Simulation summary

defect chalcopyrite CdGa2S4 (I-4) / HSE06 / calculated band gap 3.30 eV; vs lab value: band gap 3.44 eV (298 K, direct; nature of gap disputed, absorption)
AgInS2 (Pna2_1) / r²SCAN+rVV10 / energy of formation -0.56 eV/atom
SrGe(BO3)2 (R-3) / r²SCAN / net moment 0.00 μB/atom
BaPt5 (P6/mmm), (21-30) surface / r²SCAN / work function 3.81 eV
1T-CrSe2 / optB86b-vdW (remark: the magnetic order is undecided) / largest atomic moment 2.40 μB / magnetisation 0.43 T / size of the spin polarisation at Fermi level 68 % / lead of parallel spins over the best other order 0.0 meV per magnetic atom
Mg3PdCu (Cmcm) / PBEsol / density 4.83 g/cm³ / energy above competing phases 45 meV/atom / states at Fermi level 0.32 per eV per atom
Ba6Sb3O2 (C2/m) / r²SCAN / net moment 0.00 μB/atom
Ba2CaTi3O9(001) (P4/mmm) / band alignment (HSE06, as a correction to r²SCAN+rVV10) (remark: from the mean of two faces 3.3 eV apart; about 1.8 eV more on a face of like energy; the crystal distorts in a learned potential) / barrier for holes from GaAs by HSE06 at the most stable face -0.09 eV
Ni16TiSi15O48 (P1) / r²SCAN+U / density 4.17 g/cm³ / energy above competing phases 30 meV/atom
Cu3Au2 (P4/m) / r²SCAN / energy of formation -0.04 eV/atom
Tm3Mg2Al (Cmmm), (001) surface / r²SCAN / surface energy 1.20 J/m2
wolframite-type NiWO4(010) / the study of adsorption in HSE06 (starting from r²SCAN's structures) / adsorption energy of OH by HSE06 2.11 eV